| formula | symmetry | method | ΔHf [eV/atom] |
|---|---|---|---|
| OsBe2 | P-62m | r2SCAN | 0.10 |
| NaCrPO4 | P2_1/m | r2SCAN+U+rVV10 | -2.36 |
| CaTi2N2Cl4 | C2/m | r2SCAN+rVV10 | -2.01 |
| Eu(HF2)F | P4/nmm | r2SCAN | -3.13 |
| Na2V3O6 | C2/m | PBE | -2.19 |
| Y4Cu3Ga2Ge3 | P-6m2 | PBE | -0.63 |
| Co2NiGa | I-4m2 | PBE | -0.14 |
| Pb5O4S | P2_1/m | r2SCAN+rVV10 | -1.12 |
| BaLu2O4 | Pnma | r2SCAN | -3.58 |
| CdMo6S8 | P-1 | r2SCAN | -0.76 |
| Mn5FeIr3Pt | I4_1md | r2SCAN | -0.40 |
| LiHfSe2 | R-3m | r2SCAN | -1.45 |